{"compound": "Sc2ZrMoO8", "space_group": "Cmmm", "method": "r2SCAN shifted to the HSE06 gap", "refractive index for 589 nm light polarised parallel to the a-axis": 2.49, "index of refraction along b at a wavelength of 589 nm": 2.22, "refractive index nc at 589 nm": 2.44}